Simulation summary

Formula	Space group	Case	Method	Remark	Result
Ge	Fd-3m	ordered substitutional alloy with Sn occupying 1/8 of the Ge sites, charge-neutral Ge7Sn cell with P-43m symmetry, under [111] uniaxial tensile stress, remaining stresses zero	r2SCAN	-	true tensile stress (at 15% tensile strain) 12.7 GPa; true tensile stress (at 17.5% tensile strain) 12.9 GPa; true tensile stress (at 20% tensile strain) 12.6 GPa
cubic GaAs	F-43m	under uniaxial tension along [100], all other stress components relaxed	RPBE	-	true tensile stress (at 30% tensile strain) 15.7 GPa; true tensile stress (at 32.5% tensile strain) 15.6 GPa; true tensile stress (at 35% tensile strain) 15.0 GPa
TaN	P-6m2	WC-type structure, under a constant hydrostatic tension of 2 GPa, in tension along [0001], other stresses relaxed, stress and strain counted from the hydrostatic state	RPBE	-	true tensile stress (at 1% tensile strain) 6.99 GPa; true tensile stress (at 2.5% tensile strain) 16.9 GPa; true tensile stress (at 5% tensile strain) 31.8 GPa; true tensile stress (at 7.5% tensile strain) 45.1 GPa; true tensile stress (at 10% tensile strain) 56.8 GPa; true tensile stress (at 12.5% tensile strain) 67.0 GPa
hexagonal GaN	P63mc	WZ structure, constant hydrostatic P = 8 GPa, tension ∥ [0001], other σij relaxed, σ and ε referenced to the hydrostatic state at P	PBEsol	-	true tensile stress (at 15% tensile strain) 43.6 GPa; true tensile stress (at 16.3% tensile strain) 43.8 GPa; true tensile stress (at 17.5% tensile strain) 43.7 GPa; true tensile stress (at 18.1% tensile strain) 42.6 GPa; true tensile stress (at 18.8% tensile strain) 41.7 GPa; true tensile stress (at 20% tensile strain) 39.3 GPa
Si	Fd-3m	ordered alloy with Al on 1 of 16 Si sites, neutral Si15Al cell of symmetry F-43m, in tension along [111], other stresses relaxed	r2SCAN	-	true tensile stress (at 1% tensile strain) 1.28 GPa; true tensile stress (at 2.5% tensile strain) 3.38 GPa; true tensile stress (at 5% tensile strain) 7.09 GPa; true tensile stress (at 7.5% tensile strain) 10.8 GPa; true tensile stress (at 10% tensile strain) 14.2 GPa; true tensile stress (at 12.5% tensile strain) 17.1 GPa
cubic Al	Fm-3m	constant hydrostatic P = −2 GPa, tension ∥ [111], other σij relaxed, σ and ε referenced to the state under P alone	RPBE	-	true tensile stress (at 1% tensile strain) 0.70 GPa; true tensile stress (at 2.5% tensile strain) 1.70 GPa; true tensile stress (at 5% tensile strain) 3.16 GPa; true tensile stress (at 7.5% tensile strain) 4.40 GPa; true tensile stress (at 10% tensile strain) 5.44 GPa; true tensile stress (at 12.5% tensile strain) 6.31 GPa
hexagonal MoS2	P63/mmc	polytype 2H, tensile axis [2-1-10], other σij = 0	rev-vdW-DF2	the structure may change to another form before the highest stress	true tensile stress (at 18.8% tensile strain) 16.5 GPa; true tensile stress (at 19.1% tensile strain) 16.4 GPa; true tensile stress (at 19.4% tensile strain) 16.4 GPa; true tensile stress (at 19.7% tensile strain) 16.6 GPa; true tensile stress (at 20% tensile strain) 16.5 GPa; true tensile stress (at 20.8% tensile strain) 16.4 GPa
TiSi2	Fddd	C54 structure, axes b < a < c, in tension along [100], other stresses relaxed	PBEsol	-	true tensile stress (at 13.2% tensile strain) 24.0 GPa; true tensile stress (at 15% tensile strain) 23.3 GPa
cubic Mo	Im-3m	[111] tensile test at a constant confining pressure of 4 GPa, other stresses relaxed, stress and strain measured from the hydrostatically compressed state	RPBE	-	true tensile stress (at 1% tensile strain) 2.61 GPa; true tensile stress (at 2.5% tensile strain) 6.22 GPa; true tensile stress (at 5% tensile strain) 11.4 GPa; true tensile stress (at 7.5% tensile strain) 15.7 GPa; true tensile stress (at 10% tensile strain) 19.4 GPa; true tensile stress (at 12.5% tensile strain) 22.1 GPa
cubic Ir	Fm-3m	under uniaxial tension along [111], all other stress components relaxed	PBEsol	-	true tensile stress (at 1% tensile strain) 6.60 GPa; true tensile stress (at 2.5% tensile strain) 15.6 GPa; true tensile stress (at 5% tensile strain) 28.3 GPa; true tensile stress (at 7.5% tensile strain) 38.3 GPa
hexagonal Si3N4	P63/m	β-Si3N4 structure, uniaxial tensile stress along [2-1-13]	PBEsol	-	true tensile stress (at 15% tensile strain) 37.5 GPa; true tensile stress (at 16.2% tensile strain) 38.6 GPa; true tensile stress (at 16.9% tensile strain) 39.4 GPa; true tensile stress (at 17.5% tensile strain) 39.5 GPa
tetragonal MoSi2	I4/mmm	structure type C11b, tensile axis [100], superposed hydrostatic tension held at 2 GPa, other stresses relaxed, hydrostatic state taken as zero stress and strain	r2SCAN	-	true tensile stress (at 1% tensile strain) 3.68 GPa; true tensile stress (at 2.5% tensile strain) 8.89 GPa; true tensile stress (at 5% tensile strain) 16.8 GPa; true tensile stress (at 7.5% tensile strain) 23.6 GPa; true tensile stress (at 10% tensile strain) 29.5 GPa; true tensile stress (at 12.5% tensile strain) 34.4 GPa
hexagonal C	P63/mmc	graphitic phase, under uniaxial tensile stress along [2-1-10]	r2SCAN+rVV10	-	true tensile stress (at 25% tensile strain) 120.5 GPa; true tensile stress (at 27.5% tensile strain) 121.1 GPa; true tensile stress (at 30% tensile strain) 121.2 GPa; true tensile stress (at 32.5% tensile strain) 120.7 GPa; true tensile stress (at 35% tensile strain) 119.4 GPa; true tensile stress (at 37.5% tensile strain) 118.1 GPa
cubic Cu	Fm-3m	under uniaxial tension along [100], all other stress components relaxed	RPBE	-	true tensile stress (at 1% tensile strain) 0.69 GPa; true tensile stress (at 2.5% tensile strain) 1.88 GPa; true tensile stress (at 5% tensile strain) 4.01 GPa; true tensile stress (at 7.5% tensile strain) 6.29 GPa
AlN	P63mc	ordered substitutional alloy with Y occupying 1/8 of the Al sites, B4 parent lattice, cell formula Al7YN8, cell symmetry P3m1, total charge 0, tensile axis [0001], uniaxial stress conditions	r2SCAN	-	true tensile stress (at 1% tensile strain) 2.81 GPa; true tensile stress (at 2.5% tensile strain) 7.12 GPa; true tensile stress (at 5% tensile strain) 14.3 GPa; true tensile stress (at 7.5% tensile strain) 21.0 GPa; true tensile stress (at 10% tensile strain) 26.8 GPa; true tensile stress (at 12.5% tensile strain) 30.1 GPa
cubic InP	F-43m	uniaxial strain ⊥ (100), zero transverse strain	PBEsol	-	true tensile stress (at 18% tensile strain) 13.3 GPa; true tensile stress (at 21% tensile strain) 14.7 GPa; true tensile stress (at 24% tensile strain) 15.9 GPa; true tensile stress (at 27% tensile strain) 16.8 GPa; true tensile stress (at 30% tensile strain) 17.5 GPa; true tensile stress (at 33% tensile strain) 17.9 GPa
SiO2	P3121	α-quartz structure, in tension along [10-1-1], other stresses relaxed	RPBE	the indices depend on the axes' setting, which may be turned 180° about c from the usual one	true tensile stress (at 1% tensile strain) 1.06 GPa; true tensile stress (at 1.75% tensile strain) 1.71 GPa
tetragonal In	I4/mmm	body-centred tetragonal structure, in tension along [001], other stresses relaxed	RPBE	in r2SCAN the structure is unstable, or nearly so, even before it's strained	true tensile stress (at 45% tensile strain) 3.56 GPa; true tensile stress (at 47.5% tensile strain) 3.54 GPa; true tensile stress (at 50% tensile strain) 3.50 GPa; true tensile stress (at 52.5% tensile strain) 3.44 GPa; true tensile stress (at 55% tensile strain) 3.38 GPa
cubic Al3Sc	Pm-3m	L1_2 structure, uniaxial tension along [100], all other stress components relaxed	RPBE	past the first instability in r2SCAN	true tensile stress (at 15% tensile strain) 13.1 GPa; true tensile stress (at 17.5% tensile strain) 13.8 GPa; true tensile stress (at 20% tensile strain) 14.7 GPa; true tensile stress (at 22.5% tensile strain) 15.4 GPa; true tensile stress (at 25% tensile strain) 15.9 GPa; true tensile stress (at 27.5% tensile strain) 16.2 GPa
hexagonal SiC	P63mc	4H, strained along the (11-20) normal, no Poisson relaxation	RPBE	-	true tensile stress (at 1.2% tensile strain) 5.52 GPa; true tensile stress (at 3% tensile strain) 13.1 GPa; true tensile stress (at 6% tensile strain) 24.0 GPa; true tensile stress (at 9% tensile strain) 32.9 GPa; true tensile stress (at 12% tensile strain) 39.8 GPa; true tensile stress (at 15% tensile strain) 45.1 GPa
LiTaO3	R3c	LiNbO3-type structure, in tension along [10-11], other stresses relaxed	RPBE	the structure may change to another form before the highest stress; past the first instability in r2SCAN	true tensile stress (at 13.1% tensile strain) 8.88 GPa; true tensile stress (at 13.8% tensile strain) 9.08 GPa; true tensile stress (at 15% tensile strain) 9.30 GPa; true tensile stress (at 16% tensile strain) 9.46 GPa; true tensile stress (at 17.5% tensile strain) 9.24 GPa; true tensile stress (at 20% tensile strain) 8.41 GPa
CaF2	Fm-3m	fluorite-type structure, in tension along [111], other stresses relaxed	PBEsol	past the first instability in r2SCAN	true tensile stress (at 12.5% tensile strain) 5.81 GPa; true tensile stress (at 15% tensile strain) 5.86 GPa; true tensile stress (at 17.5% tensile strain) 5.70 GPa
cubic PtAl2	Fm-3m	CaF2-type, under uniaxial tensile stress along [110]	r2SCAN	past the first instability in r2SCAN	true tensile stress (at 20% tensile strain) 25.2 GPa; true tensile stress (at 21.2% tensile strain) 25.3 GPa; true tensile stress (at 21.9% tensile strain) 25.3 GPa
cubic RuAl	Pm-3m	constant hydrostatic P = −2 GPa, tension ∥ [111], other σij relaxed, σ and ε referenced to the state under P alone	PBEsol	-	true tensile stress (at 1% tensile strain) 3.12 GPa; true tensile stress (at 2.5% tensile strain) 7.20 GPa; true tensile stress (at 5% tensile strain) 12.8 GPa; true tensile stress (at 7.5% tensile strain) 17.0 GPa; true tensile stress (at 10% tensile strain) 20.0 GPa; true tensile stress (at 12.5% tensile strain) 22.0 GPa